Simulation summary

O(2×1)/Mo(110) with threefold-hollow adsorption at θ_O = 0.5, N atom (in C9H24HfN3; bonded to 2 C and Hf; one of 2 alike) of reacted Hf(NEtMe)4 (split into C9H24HfN3 (on Mo and O) and C3H8N (on Mo)), areal coverage of 0.55 per square nanometer; r2SCAN ΔSCF on r2SCAN+rVV10 geometries (remark: its lab check passed, but had no case like this; other products may be lower); N 1s BE (vs. E_F, one-point calibration to experiment) 397.80 eV
c-elemental silicon, Au_Si-Ge_Si associate, charge +1, spin 1, about Cs symmetry, nucleus: Si with 4 Si at 2.35 to 2.36 Å, 5.95 Å from the atom with the most spin, mean of 2 alike; HSE (remark: the ground state is unsure; the isotropic part lacks core polarization); ²⁹Si principal hyperfine coupling constant (smallest in magnitude) -6.67 MHz; ²⁹Si hyperfine parameter A_2 (principal values ordered by magnitude) -6.91 MHz; ²⁹Si A-tensor eigenvalue of greatest magnitude -14.1 MHz